Within DFT (r2SCAN), an O atom (bonded to 1 In, 1 Ga and 2 Zn; 3.13 Å from the defect) at an O vacancy (charge +2; the missing O was bonded to 1 In, 1 Ga and 1 Zn; nearest metals Ga at 2.0 Å, Zn at 2.3 Å, In at 2.8 Å, Ga at 3.1 Å and Zn at 3.1 Å) in amorphous In-Ga-Zn oxide (In:Ga:Zn = 1:4:1) (remark: not checked against measurements; a learned potential made the glass; includes a lasting rearrangement of the glass; without the cell's charged background, about 0.2 eV higher per unit of positive charge; with the core hole its sign may differ) is found to have an O 1s BE shift (initial state only) vs. mean O BE of the defect-free film of -0.23 eV and an O 1s binding energy shift in the initial-state approximation, relative to the same atom without the defect of -0.21 eV.